Simulation summary

With r2SCAN meta-GGA, we obtain for Sr$_{2}$As$_{7}$I (space group P2$_{1}$3) a G-modulus of 8 GPa and an elastic modulus (E) of 22 GPa.